Computed values

With r2SCAN meta-GGA, we obtain for Rb3AlGa2O6 [C2/m, no. 12] a lowest ω_opt(Γ) (< 0 if imaginary) of 74.33 cm⁻¹, an orientationally averaged electronic relative permittivity ε_r,∞ of 3.564 and an orientationally averaged refractive index in the long-wavelength limit of 1.888.

Calculations on CsKO2Cl [Cm, no. 8] (same cell size and shape as CsRbO2Cl) with HSE06 hybrid DFT (remark: without LO-TO splitting) yield a highest Γ-point phonon frequency of 1257 cm⁻¹.